Computed values

Q: What does r2SCAN give for Lu2UO6 (space group P42/mnm)?
A: The volume per atom is 14 Å3/atom.

Task: estimate the r2SCAN+U+rVV10 result for Ni4(NO2)(NO3)7 (space group P1).
Answer: computed min. direct gap 2.96 eV